Simulation summary

compound; space group; case; lab value; theory; result
Cu2Ag2SnSb; P4mm; -; -; GGA-PBEsol; "elastic constant C33 168.6 GPa; elastic constant C44 28.28 GPa; Poisson's ratio (Hill average) 0.354; longitudinal speed of sound in a polycrystal 3.954 km/s; transverse speed of sound in a polycrystal 1.880 km/s; elastic Debye temperature 241.5 K"
Cd4ZnTe5; I-4m2; -; -; LC-ωPBE; "elastic constant C33 69.03 GPa; elastic constant C44 25.82 GPa; Poisson's ratio (Hill average) 0.334; longitudinal speed of sound in a polycrystal 3.592 km/s; transverse speed of sound in a polycrystal 1.792 km/s; elastic Debye temperature 188.1 K"
cristobalite-type BPO4; I-4; -; -; GGA-PBEsol; "elastic constant C33 158.8 GPa; elastic constant C44 61.17 GPa; Poisson's ratio (Hill average) 0.109; longitudinal speed of sound in a polycrystal 7.028 km/s; transverse speed of sound in a polycrystal 4.655 km/s; elastic Debye temperature 688.3 K"
2H-SiC; P63mc; started as wurtzite; SiC (phase not stated): Poisson's ratio 0.19 (ceramic, sintered), Knoop hardness 2480 kgf/mm² (nominal value), longitudinal speed of sound 12.2 km/s (ceramic, average over several tests, plate impact tests); r²SCAN; "elastic constant C33 577.4 GPa; elastic constant C44 165.8 GPa; energy relative to the P63mc structure 3.99 meV/atom; Poisson's ratio (Hill average) 0.157; Vickers hardness (empirical estimate) 30.57 GPa; longitudinal speed of sound in a polycrystal 12.43 km/s"